DFT results

Calculations on Ca2PdAu3Zn4 [P-4m2] with DFT (r2SCAN) yield a reflectance at 450 nm of 64 %, a reflectance at 550 nm of 71 %, a reflectance at 633 nm of 71 % and a reflectance at 650 nm of 72 %. Calculations on NbPdAl [I4mm] with DFT (r2SCAN) yield a reflectance at 450 nm of 49 %, a reflectance at 550 nm of 53 %, a reflectance at 633 nm of 54 % and a reflectance at 650 nm of 55 %. Calculations on RhPt7B3 [Cm] with DFT (r2SCAN) yield a reflectance at 450 nm of 53 %, a reflectance at 550 nm of 56 %, a reflectance at 633 nm of 59 % and a reflectance at 650 nm of 59 %. Calculations on Sr2RhZrO6 [Fm-3m] with DFT (r2SCAN) yield a reflectance at 450 nm of 15 %, a reflectance at 550 nm of 15 %, a reflectance at 633 nm of 14 % and a reflectance at 650 nm of 13 %.